DFT results

When a Ga atom (with a share of the trapped electrons; neighbours O at 1.89, 1.92 and 1.93 Å; nearest metal Zn at 2.37 Å; 3.08 Å from the defect) at an O vacancy holding one H (charge -1; as H on metal; the missing O was bonded to 2 Ga and 2 Zn; nearest metals Zn at 1.8 Å, Zn at 2.2 Å, Ga at 2.7 Å, Ga at 3.1 Å and Ga at 3.4 Å) in amorphous In-Ga-Zn oxide (In:Ga:Zn = 1:3:6) is calculated with DFT-r2SCAN (remark: a learned potential made the glass; it may ionize in a larger cell; metals trap two of the electrons, and in HSE06 such forms are almost never as stable as charge +1), the gain of s electrons in the atom's sphere (relative to the same atom without the defect) is 0.14.
We ran DFT-r2SCAN on a Ga atom (with a share of the trapped electrons; neighbours O at 1.90, 1.91 and 1.96 Å; nearest metal Zn at 2.47 Å; 1.47 Å from the defect) at an O vacancy holding one H (charge -1; as H on metal; the missing O was bonded to 1 In, 1 Ga and 1 Zn; nearest metals Ga at 1.5 Å, Zn at 1.7 Å, In at 2.3 Å, Zn at 3.0 Å and Zn at 3.3 Å) in a-InGaZnO4 (low density, 5.24 g/cc) (remark: a learned potential made the glass; it may ionize in a larger cell; metals trap two of the electrons, and in HSE06 such forms are almost never as stable as charge +1) and found that its gain of s electrons in the atom's sphere (relative to the same atom without the defect) is 0.13.